DFT results

Calculations on monoclinic CaC$_{2}$N$_{2}$Se$_{2}$ in C2/c, no. 15 (uniaxial [010] strain of +2.4%) with HSE06 yield a d$_{max}$ from N to its first coordination shell of 1.171 angstrom.
Calculations on Mg2GaPN4 in Pmn21 (+1.6% biaxial strain in the (001) plane) with r2SCAN yield a d$_{max}$ from N to its first coordination shell of 1.690 angstrom and a relative change in the (001) interplanar spacing of -0.938 %.
Calculations on beta-NaFeO2-type MgSiN$_{2}$ (uniaxial [100] strain of +1.2%) with r2SCAN yield a d$_{max}$ from N to its first coordination shell of 1.766 angstrom and an average strain perpendicular to the loading direction of -0.305 %.
Calculations on orthorhombic In$_{7}$N$_{3}$As$_{3}$Sb in Imm2, no. 44 (uniaxial [001] strain of -1.6%) with r2SCAN yield a d$_{max}$ from N to its first coordination shell of 2.282 angstrom and an average strain perpendicular to the loading direction of 0.596 %.
Calculations on orthorhombic Ge$_{2}$N$_{2}$O in Cmc2$_{1}$, no. 36 (uniaxial [010] strain of +2%) with r2SCAN yield a d$_{max}$ from N to its first coordination shell of 1.838 angstrom and an average strain perpendicular to the loading direction of -0.329 %.
With PBEsol, we obtain for orthorhombic Sc$_{2}$AlN$_{3}$ in Immm, no. 71 (P = 2 GPa) a d$_{max}$ from N to its first coordination shell of 2.223 angstrom and a relative change in volume ΔV/V$_{0}$ of -0.882 %.
Calculations on monoclinic AlBN$_{2}$ in Cm, no. 8 (-0.75% isotropic strain within the (001) plane) with r²SCAN+rVV10 yield a d$_{max}$ from N to its first coordination shell of 1.501 angstrom and a relative change in the (001) interplanar spacing of 0.218 %.
With HSE06, we obtain for orthorhombic Sc$_{6}$AlN$_{7}$ in Immm, no. 71 (-0.8% isotropic strain within the (001) plane) a d$_{max}$ from N to its first coordination shell of 2.257 angstrom and a relative change in the (001) interplanar spacing of 0.351 %.